1. TiVMnN (I4mm): r2SCAN ε″ (interband, 3 eV) 22, ε″ (interband, 5 eV) 8.6
2. Zr₅PtSb₃ (#193): r2SCAN ΔE_f -0.9 eV atom⁻¹